Within r²SCAN, an O atom (bonded to 1 Ga and 2 Zn; 3.61 Å from the defect) at an O vacancy (charge 0; the missing O was bonded to 1 In and 2 Ga; nearest metals Ga at 1.5 Å, In at 1.7 Å, Ga at 2.5 Å, Zn at 3.3 Å and In at 3.4 Å) in low-density a-InGaZnO<sub>4</sub> (ρ = 5.53 g/cm³) (remark: such values missed their lab check; a learned potential made the glass) is found to have a ¹⁷O NMR quadrupolar coupling parameter C_Q of 4.51 MHz and an EFG asymmetry parameter η of 0.88.